First-principles data

* AuAgNi6In4 (P3m1): r²SCAN ΔEf -0.01 eV per atom
* CdK2Cl2Br2 (I4/mmm): PBEsol effective mass of electrons 0.44 m_0